Simulation summary

MnPd (P4/mmm), under uniaxial strain of +1.5% in the [001] direction by optB86b-vdW → average DOS within approximately ±0.4 eV of the Fermi level 0.559 states/eV per atom, largest local spin magnetic moment μ_spin 3.643 Bohr magnetons, strain energy 1.053 meV per atom, uniaxial stress (+ tensile, − compressive) 1.705 GPa; vs experiment: unstrained MnPd (CuAuI type, P4/mmm): ordered moment = 4.4 μB (for Mn, 298 K, neutron diffraction)
YFeCd₅ (P4/mmm), biaxially strained by +0.8% in the (110) plane by HSE12 (remark: not the ground state) → average DOS within approximately ±0.4 eV of the Fermi level 0.424 states/eV per atom, largest local spin magnetic moment μ_spin 3.172 Bohr magnetons
PuSi (Pnma) by HSE06 hybrid DFT → average DOS within approximately ±0.4 eV of the Fermi level 0.323 states/eV per atom, spin polarisation near the Fermi level 13.33 %, largest local spin magnetic moment μ_spin 5.062 Bohr magnetons
CrCu₃ (I4/mmm) by PBEsol+SOC → average DOS within approximately ±0.4 eV of the Fermi level 0.379 states/eV per atom, largest local spin magnetic moment μ_spin 3.233 Bohr magnetons, largest magnitude of the atomic orbital moment μL 0.013 Bohr magnetons